Computed values

## F-43m GaAs(110) on P63/mmc K3P(10-10)
r2SCAN+rVV10 results
work of separation: 0.360 J m-2
shortest interfacial contact distance: 3.24 angstrom
interfacial dipole shift: 1.91 eV

## TaN (10-10) (P-6m2) on top of PrMg2 (111), fit 3
r2SCAN+rVV10 results
work of separation: 2.33 J m-2
shortest interfacial contact distance: 2.11 angstrom
work function of the film minus that of the substrate: 2.19 eV

## Np2Ru3Si (space group R-3m, no. 166)
the RPA on formation and cohesion (on r2SCAN's orbitals) results
formation energy E_f at the RPA level: -0.34 eV atom⁻¹

## Zr3SiO8 (space group I-42m, no. 121)
r2SCAN, harmonic results
lowest Γ-point optical phonon frequency (r2SCAN, negative if imaginary): 131 cm⁻¹
highest Γ-point phonon frequency without LO-TO splitting (r2SCAN): 847 cm⁻¹
ω_min at cell-doubling q-points (r2SCAN, negative if imaginary): 25 cm⁻¹
max. imag. phonon freq. (r2SCAN, listed as negative, 0 if none): 0 cm⁻¹
maximum phonon wavenumber at the r2SCAN level: 927 cm⁻¹
mean vibrational frequency from the r²SCAN functional: 423 cm⁻¹

## HfN (100) on top of BiCuS2 (001)
r2SCAN+rVV10 results
remark: this method failed a lab check: work of separation
work of separation: 1.97 J m-2

## NaN3 (01-12) on top of CuInSe2 (103)
r2SCAN+rVV10 results
work of separation: 0.354 J m-2
shortest interfacial contact distance: 2.32 angstrom
interfacial dipole shift: -2.02 eV

## Al2O3–Sc3Ti interface
r2SCAN with HSE06 band edges results
remark: a learned potential made the glass; doubtful
EF − Ev at the interface: 4.93 eV

## Pb2ZrTiO6 (110) [perovskite (100)] on top of CaZrO3 (010)
r2SCAN+rVV10 results
work of separation: 2.87 J m-2
shortest interfacial contact distance: 1.92 angstrom
interfacial dipole shift: 1.15 eV

## Ni3Sn4 (20-1)/AgScSe2 (0001) interface
r2SCAN+rVV10 with HSE06 band edges results
remark: this method failed a lab check: a barrier's change between two metals on one substrate
Ec − EF at the interface: 0.837 eV
EF − Ev at the interface: 0.513 eV

## In0.25Al0.75As/In0.8125Al0.1875P on InP(001)
HSE06 + spin-orbit coupling results
conduction-band edge of the second layer above that of the first layer: -0.260 eV
valence-band edge of the first layer above that of the second layer: 0.183 eV
computed energy gap of the first layer: 1.75 eV
computed energy gap of the second layer: 1.68 eV

## Zr2Si (dizirconium silicide) (space group I4/mcm, no. 140)
r2SCAN results
net magnetization: 0.00 μB per atom

## ZnO/Mg0.1875Zn0.8125O on GaN(0001)
HSE06 + spin-orbit coupling results
remark: this method failed a lab check: barrier for holes
valence-band edge of the first layer above that of the second layer: 0.137 eV

## F-43m CdSe(110) on Fm-3m Rb2O(111)
r2SCAN+rVV10 results
work of separation: 0.306 J m-2
shortest interfacial contact distance: 3.50 angstrom
interfacial dipole shift: 2.50 eV

## R-3m CaCN2(01-12) on C2/c BiVO4(010)
r2SCAN+rVV10 with HSE06 band edges results
valence-band edge of the film above that of the substrate: 1.57 eV
conduction-band edge of the film above that of the substrate: 3.28 eV

## P63/mmc Pm(0001) on Im-3m Mo(110)
r2SCAN+rVV10 results
work of separation: 3.33 J m-2
shortest interfacial contact distance: 2.82 angstrom
work function of the film minus that of the substrate: -1.30 eV

## monolayer Sb2Te3 on Pb(111)
r2SCAN+rVV10 with HSE06 band edges results
remark: this method failed a lab check: a barrier's change between two contacts, against spectra
Ec − EF at the interface: -0.241 eV
EF − Ev at the interface: 0.975 eV

## InGaAs2 (100) [zincblende (110)] on top of trigonal SiO2 (01-11)
r2SCAN+rVV10 results
shortest interfacial contact distance: 1.80 angstrom

## P212121 GeF2(101) on R-3 MgTiO3(0001)
r2SCAN+rVV10 results
work of separation: 1.34 J m-2
shortest interfacial contact distance: 1.87 angstrom
interfacial dipole shift: 1.39 eV

## ScTe4 (space group P4/mcc)
r2SCAN+rVV10 results
V/N: 31.2 Å³/atom

## Cu (100) on top of RbAu (100)
r2SCAN+rVV10 results
remark: this method failed a lab check: work of separation
work of separation: 1.43 J m-2

## Fm-3m Al(100) on Pm-3m Na3OCl(100)
r2SCAN+rVV10 with HSE06 band edges results
remark: this method failed a lab check: a barrier's change between two metals on one substrate
Ec − EF at the interface: -0.0666 eV
EF − Ev at the interface: 3.73 eV

## C2/c ZrMo2O8(20-1) on Fd-3m Si(111), fit 2
r2SCAN+rVV10 results
work of separation: 2.28 J m-2
shortest interfacial contact distance: 1.65 angstrom
interfacial dipole shift: 1.05 eV

## SnSb2Te4/WS2 vdW heterojunction
r2SCAN+rVV10 with HSE06 band edges results
conduction-band edge of the top layer above that of the bottom layer: -0.650 eV

## CoPt (100) on top of Bi4Ge3O12 (110)
r2SCAN+rVV10 results
remark: this method failed a lab check: work of separation
work of separation: 1.53 J m-2

## BeTe (110) on top of BaCu2O2 (100)
r2SCAN+rVV10 results
work of separation: 0.375 J m-2
shortest interfacial contact distance: 2.37 angstrom
interfacial dipole shift: 0.395 eV

## HfN (100)/WSe2 (0001) interface
r2SCAN+rVV10 with HSE06 band edges results
remark: this method failed a lab check: a barrier's change between two metals on one substrate
Ec − EF at the interface: 0.372 eV
EF − Ev at the interface: 1.04 eV

## CdZn4S5(310) surface (space group I-4, no. 82)
r2SCAN results
surface energy: 0.66 J m-2

## Sn (110) on top of ZrAl3 (001)
r2SCAN+rVV10 results
work of separation: 1.92 J m-2
shortest interfacial contact distance: 2.95 angstrom
work function of the film minus that of the substrate: 0.292 eV

## Cu (111)/AlGaAs2 (100) [zincblende (110)] interface, fit 3
r2SCAN+rVV10 with HSE06 band edges results
remark: this method failed a lab check: a barrier's change between two metals on one substrate
Ec − EF at the interface: 0.942 eV
EF − Ev at the interface: 0.808 eV

## BiI3 (0001)/SrMg2N2 (0001) heterostructure
r2SCAN+rVV10 with HSE06 band edges results
valence-band edge of the film above that of the substrate: -2.17 eV
conduction-band edge of the film above that of the substrate: -3.11 eV

## ZnGa2Te4 (100) on top of AlP (100)
r2SCAN+rVV10 results
shortest interfacial contact distance: 2.27 angstrom
interfacial dipole shift: -0.342 eV

## WC (10-10) on top of LiC (101), fit 3
r2SCAN+rVV10 results
remark: this method failed a lab check: work of separation
work of separation: 0.391 J m-2